Calculated properties

Compound  Space group  System  Method  Remark  Result
CaSn2S3  I4/mmm  -  DFT (LDA)  doubtful: the gap is so narrow that the bands may be inverted  mean electron mass 0.10 electron masses
ordered Ga0.75Al0.25N  P3m1  -0.8% uniaxial strain along [0001]  PET-MAD-S 1.6 (machine-learned potential)  -  energy relative to the unstrained cell 0.715 meV/atom; uniaxial stress, positive in tension -2.655 GPa